Q: What does PBE give for LaScAl$_2$O$_6$ [R32, #155]?
A: The harmonic mean of the directional hole effective masses is 1.010 mₑ.

Q: What does PBE give for Cd4SbB3O10 [Cm]?
A: The harmonic mean of the directional hole effective masses is 2.631 mₑ.